{"compound": "CoSi2", "space_group": "Fm-3m", "system": "randomly placed Ni atoms on Co sites, 5.8 per 100 lattice sites, or 17% of the Co sites, atoms at rest, averaged over directions", "method": "PBEsol + Kubo-Greenwood", "remark": "the extrapolation to zero broadening is over 20% unsure", "residual resistivity [μΩ cm]": 3.5, "residual resistivity per defect concentration [μΩ cm per % of sites]": 0.60}